Formula & Method & Nearest-neighbor Al distance at the saddle point of the minimum-barrier hop [Å] & Height h at the TS of the most favorable hop, above the top atom of the clean surface [Å] & abs(μ$_{spin}$) on the adatom (Hirshfeld, easiest-hop saddle) [μB] \\
\hline
rhodium adatom on aluminum (100) & r²SCAN+rVV10 & 2.39 & -0.36 & 0.00 \\